Simulation summary

Within DFT-r2SCAN, a Ga atom (neighbours O at 1.84, 1.86, 1.99, 2.01 and 2.11 Å; nearest metal Ga at 2.83 Å; 3.4 Å from the defect) at interstitial H (charge +1; as a hydroxyl; nearest metals Ga at 2.4 Å, Ga at 2.6 Å, Ga at 2.6 Å, Ga at 2.8 Å and Ga at 3.4 Å) in a-GaZnO (Ga:Zn = 5:1) (remark: such values missed their lab check; a learned potential made the glass; includes a lasting rearrangement of the glass) is found to have a quadrupole coupling C_Q of ⁷¹Ga of -17.2 MHz and a field-gradient asymmetry η of 0.84.
Within transition-state theory on r2SCAN+rVV10, the reaction MoO2Cl2 → MoO2Cl* + Cl* at a full inhibitor layer of 3-hexyne (bound by hexyne → C6H9* + ½ H2; 3.4 per nm²), less one molecule per cell, on clean Co(0001) (1.47 nm² surface unit cell, gas-phase pressure of 10 Pa) (remark: not checked against measurements; from a constrained structure, not a true saddle; the product can fall back, so it assumes a further step that takes 1 s; the reference layer relaxed to a lower form; with estimated vibrations) is found to have a log10 of the net rate per site in s⁻¹, ignoring competing reactions (250 °C) of 0.6, a log10 of the net rate per site in s⁻¹, ignoring competing reactions (400 °C) of 0.5 and a log10 of the net rate per site in s⁻¹, ignoring competing reactions (550 °C) of 0.4.
gaseous AlMe2(CF3)⁺ (doublet, cation of: dimethyl(trifluoromethyl)aluminium) was studied in ωB97X-D3(BJ), where its shortest Al-C distance (center to ligand) equals 1.910 Å, its longest Al-C distance (center to ligand) equals 2.634 Å, its smallest C-Al-C angle equals 97 degrees and its largest C-Al-C angle equals 165 degrees.
Within ωB97X-D3(BJ), gaseous InCl3(NMe3)⁺ (doublet, in loosely held pieces, cation of: trichloro(trimethylamine)indium) is found to have a Hirshfeld charge on the In atom of 0.69 e, a least positive Hirshfeld charge on one Cl atom of -0.23 e, a most positive Hirshfeld charge on one Cl atom of -0.15 e, a Hirshfeld spin population on the In atom of 0.00 and a Hirshfeld spin population on each Cl atom of 0.00.
The reaction O-H* + Ru(tmm)(CO)3 → O-Ru(CO)3(tmm·H)* (Ru(tmm)(CO)3 = tricarbonyl(trimethylenemethane)ruthenium) at a full inhibitor layer of aniline (bound by aniline + OH* → C6H6N* + H2O; 4.2 per nm²), less one molecule per cell, on amorphous HfO2 surface bearing 6.7 OH groups per nm² (cell footprint 1.19 nm²) was studied in r2SCAN+rVV10 (remark: one patch of a glass that a learned potential made), where its reacting H-C distance at the transition state equals 1.51 Å, its reacting Ru-O distance at the transition state equals 2.35 Å, its reacting O-H distance at the transition state equals 1.16 Å and its reacting Ru-C distance at the transition state equals 3.13 Å.
Within PBE0-D3(BJ) on r2SCAN+rVV10 geometries, the reaction Si-H + HF → Si-F + H2 of one molecule with one Si-H bond in hydrogenated amorphous SiCN with 21 atomic percent hydrogen (simulated as Si46N32C26H28) (at one 1.47 Å Si–H bond selected for a low transition-state energy, attacked Si coordinated by 1 H, 2 N and 1 C, leaving H by 1 Si) (remark: the glass is a bond-switching model; this glass's gap and easiest reactions may be those of defects) is found to have a calculated gap of the cell at Γ (before the molecule comes) of 4.65 eV, a calculated gap of the cell at Γ (with the molecule beside it, before it reacts) of 4.71 eV and a calculated gap of the cell at Γ (in the product) of 4.70 eV.
Within rev-vdW-DF2, adsorbed F atoms on the Si-terminated RhSi(011) facet, MnP prototype, axis order b < a < c (1.58 nm² of surface per periodic cell) (remark: the surface itself rearranges; lies above a mixture of thinner and denser layers in rev-vdW-DF2) is found to have a work function (7.6 per nm²) of 6.70 eV and a mean Bader charge per adsorbate (7.6 per nm²) of -0.84 e.
The reaction Mo(PhEt)2 → C16H19Mo* + H* (by C-H scission; Mo(PhEt)2 = bis(ethylbenzene)molybdenum) at a full inhibitor layer of butylphosphonic acid (bound by BuPO3H2 → PC4H10O3* + ½ H2; 5.4 per nm²) on clean W(110) (cell footprint 1.48 nm²) was studied in r2SCAN+rVV10 (remark: not checked against measurements; from a constrained structure, not a true saddle), where its transition-state energy (relative to the separated reactants) equals 6.55 eV, its activation barrier (from the adsorbed state) equals 7.20 eV and its shift of the transition-state energy by the inhibitor (inhibited less uninhibited surface, each at its best site) equals 10.46 eV.
the gas-phase reaction MoCl5 + Si(OH)(OSiH3)3 → Mo(OH)Cl4 + SiCl(OSiH3)3 (second reactant: a molecular model of a lone silanol; surface modeled: silica) was studied in PBE0-D3(BJ)//ωB97X-D3(BJ) (remark: not checked against measurements), where its activation enthalpy at 298 K (from separated reactants, doublet path) equals 34.2 kJ/mol.
A Zr atom (bonded to 4 N, and to 2 O of the surface) of intact adsorbed Zr(NMe2)4 on Mo(110) slab with a p(2×1) array of O adatoms in threefold-coordinated hollows (½ monolayer) (adsorbate coverage of 0.89 per nm²) was studied in r2SCAN+rVV10 (remark: partly dissociated, with a bond stretched by over 18%), where its shortest bond length Zr-N equals 2.07 Å, its longest bond length Zr-N equals 2.51 Å, its shortest bond length Zr-O (to the surface) equals 2.21 Å, its longest bond length Zr-O (to the surface) equals 2.26 Å and its height above the adsorbate-free surface's top heavy atom equals 1.9 Å.
The reaction RuCpEt(CO)2 → Ru(C5H5)Et(CO)* + CO (RuCpEt(CO)2 = dicarbonyl(cyclopentadienyl)(ethyl)ruthenium) on amorphous Al2O3 surface bearing 7.2 OH groups per nm² (1.11 nm² surface unit cell, gas-phase pressure of 10 Pa) was studied in transition-state theory on HSE06-D3(BJ)//r2SCAN+rVV10 (remark: r2SCAN+rVV10 missed its lab check on sticking probabilities; includes a surface proton's move; one patch of a glass that a learned potential made; the slab has a lower form; with estimated vibrations), where its log10 of the rate constant of the reaction from the adsorbed state in s⁻¹ (250 °C) equals -7.6.
the NH3* + F* -> NH2* + HF* step on the Si-terminated NbSi2(10-12) slab was studied in r2SCAN+rVV10//rev-vdW-DF2 (remark: not checked against measurements), where its reaction energy (each species adsorbed separately) equals 0.75 eV.
Within HSE06 (partly with r2SCAN force constants) + T-matrix and Boltzmann transport, Mg_C in diamond (C) (q = +1, 2S = 3, no scattering by free electrons or holes) (remark: the same calculation in r2SCAN missed its lab check on dopants that give free carriers; leaves out scattering by the defect's spin or reorientation; from a small supercell, whose images affect the defect strongly) is found to have a threshold defect concentration (lowering the lattice thermal conductivity at 300 K by 10%) of 1.6e+18 cm⁻³ and a threshold defect concentration (lowering the lattice thermal conductivity at 300 K by 50%) of 2.4e+19 cm⁻³.
Within DFT-PBEsol, S at the fcc Cu Σ7(111) twist grain boundary (1 solute atom per 1.16 nm²) (remark: only its sign in r2SCAN was checked against measurements) is found to have a Rice-Wang change in the work of separation per solute atom (negative if embrittling) (solute at its most stable site on either fracture surface) of -1.47 eV.
polar orthorhombic (Pca21) Hf0.5Zr0.5O2 (coherently strained (111) film, +3% biaxial, disorder represented by one Hf16Zr16O64 quasirandom cell, single ferroelectric domain, 1-axis long, 3-axis parallel to the fluorite-referenced polarization) was studied in r2SCAN+rVV10 (remark: not checked against measurements), where its piezoelectric constant e33 equals -1.85 C/m², its piezoelectric constant e31 equals -3.53 C/m², its piezoelectric constant e32 equals -2.33 C/m², its piezoelectric constant e15 equals -0.56 C/m² and its piezoelectric constant e24 equals 0.73 C/m².
an anatase TiO2 supercell of 8 formula units with 1 Ba and 2 Ta substituting for Ti (most favorable arrangement found, no external stress) was studied in HSE06 on r2SCAN+rVV10 geometries (remark: the same calculation in r2SCAN+rVV10 missed its lab check; the rutile cell is probably only metastable; the rutile cell is partly reconstructed; these methods wrongly put other TiO2 phases below rutile), where its energy relative to the rutile phase equals -143.2 meV per formula unit.